First-principles data

Calculations on a neutral Hg vacancy (site 2 of 3) in Hg3Zn3Se2Te4 (Pmm2) (24-atom cell, from the pure elements) with GGA-PBEsol yield a defect formation energy of 1.08 eV.

Calculations on a neutral vacant Ti site in TiNbCo4Ag2 (P-4m2, #115) (32-atom cell, μ_i = μ_i(pure element)) with GGA-PBEsol yield a defect formation energy of 3.03 eV.

Calculations on neutral Cu in an interstitial position in Na3Ca2TaO6 (Fddd, #70) (24-atom cell, μ_i = μ_i(pure element)) with HSE (remark: doubtful: it includes the strain energy of another functional's geometry) yield a defect formation energy of 5.34 eV.

Calculations on a neutral Pd-on-Si antisite in Pd8Si2P (P-1, #2) (33-atom cell, μ_i = μ_i(pure element)) with HSE (remark: doubtful: it includes the strain energy of another functional's geometry) yield a defect formation energy of 3.30 eV.

With GGA-PBEsol, we obtain for a neutral Gd self-interstitial in Gd2Cl3 (C2/m, #12) (supercell of 30 atoms, under chlorine-rich conditions) a defect formation energy of 6.23 eV.

Calculations on a neutral As-on-P antisite (site 1 of 6) in In7GaP6As2 (Pm, #6) (32-atom cell, μ_i = μ_i(pure element)) with AM05 (remark: doubtful: it includes the strain energy of another functional's geometry) yield a defect formation energy of 0.04 eV.

Calculations on a neutral vacant N site (site 6 of 7) in Al8N7P (Cm, #8) (32-atom cell, μ_i = μ_i(pure element)) with DFT-LDA (remark: doubtful: it includes the strain energy of another functional's geometry) yield a defect formation energy of 4.77 eV.

Calculations on a neutral Mo-on-Si antisite (next to 1 Mo, 5 Si and 4 Zr) in Zr2MoSi6 (C222, #21) (36-atom cell, μ_i = μ_i(pure element)) with r2SCAN+SOC (remark: doubtful: it includes the strain energy of another functional's geometry) yield a defect formation energy of 2.35 eV.

Calculations on a neutral vacant Cd site in CdHgTe2 (P2_1/c, #14) (32-atom cell, μ_i = μ_i(pure element)) with rVV10 yield a defect formation energy of 2.02 eV.

Calculations on a neutral S-on-Se antisite in Pb4S2SeTe (Pm, #6) (32-atom cell, μ_i = μ_i(pure element)) with DFT-LDA (remark: doubtful: it includes the strain energy of another functional's geometry) yield a defect formation energy of -0.03 eV.

Calculations on a neutral Cu-on-Pd antisite (site 1 of 7) in Pd14CuBi (Amm2, #38) (32-atom cell, μ_i = μ_i(pure element)) with GGA-PBEsol yield a defect formation energy of -0.18 eV.

With r2SCAN+D3(BJ)-ATM, we obtain for a neutral Te-on-Hg antisite (site 5 of 5) in CdHg5STe5 (Cm, #8) (36-atom cell, μ_i = μ_i(pure element)) (remark: doubtful: it includes the strain energy of another functional's geometry) a defect formation energy of 1.59 eV.

Calculations on a neutral Co-on-Fe antisite in FeRh4Co (Pmmm, #47) (48-atom cell, μ_i = μ_i(pure element)) with SevenNet-l3i5 (machine-learned potential) yield a defect formation energy of -0.08 eV.

With HSE06+D3(BJ), we obtain for a neutral Ga-on-Se antisite (site 2 of 4) in In3GaSe2S2 (P3m1, #156) (48-atom cell, μ_i = μ_i(pure element)) (remark: doubtful: it includes the strain energy of another functional's geometry) a defect formation energy of 3.39 eV.

Calculations on a neutral O self-interstitial in Cu5ZnO8 (F-43m, #216) (28-atom cell, μ_i = μ_i(pure element)) with r2SCAN+D4 (remark: doubtful: it includes the strain energy of another functional's geometry) yield a defect formation energy of 1.54 eV.

Calculations on a neutral Ni-on-Ir antisite in YScIrNi (F-43m, #216) (32-atom cell, μ_i = μ_i(pure element)) with GAM (remark: doubtful: it includes the strain energy of another functional's geometry) yield a defect formation energy of 0.78 eV.

Calculations on a neutral vacant P site (next to 2 Al and 2 Ga) in Ga4Al2N3P3 (P2, #3) (24-atom cell, μ_i = μ_i(pure element)) with DFT-LDA (remark: doubtful: it includes the strain energy of another functional's geometry) yield a defect formation energy of 1.64 eV.

Calculations on a neutral vacant Ni site in LaNiSiN (P4/nmm, #129) (32-atom cell, μ_i = μ_i(pure element)) with HSE (remark: doubtful: it includes the strain energy of another functional's geometry) yield a defect formation energy of 2.14 eV.

Calculations on a neutral Ge-on-Te antisite (next to 2 Ag, 1 Ge and 3 Sn) in Ag2Sn3GeTe6 (P-1, #2) (36-atom cell, μ_i = μ_i(pure element)) with SOGGA (remark: doubtful: it includes the strain energy of another functional's geometry) yield a defect formation energy of 1.44 eV.

Calculations on a neutral vacant Se site (next to 6 In) in In5GaTe4Se2 (P3m1, #156) (36-atom cell, μ_i = μ_i(pure element)) with DFT-LDA (remark: doubtful: it includes the strain energy of another functional's geometry) yield a defect formation energy of 1.69 eV.

Calculations on a neutral Ag vacancy (site 3 of 5) in Ag5CuAl4 (Pm) (40-atom cell, from the pure elements) with r²SCAN yield a defect formation energy of 0.41 eV.

Calculations on a neutral Ru-on-Al antisite in RuCu3Al8 (Pm-3m, #221) (24-atom cell, μ_i = μ_i(pure element)) with PET-MAD-S 1.6 (machine-learned potential) yield a defect formation energy of 1.40 eV.

Calculations on a neutral vacant Mg site (next to 9 Mg and 3 Ni) in Mg5Ni (P-62m, #189) (supercell of 36 atoms, under nickel-rich conditions) with SCAN (remark: doubtful: it includes the strain energy of another functional's geometry) yield a defect formation energy of 1.17 eV.

Calculations on a neutral vacant Rh site in BaIrRhSi2 (I-4m2, #119) (25-atom cell, μ_i = μ_i(pure element)) with r²SCAN yield a defect formation energy of 2.39 eV.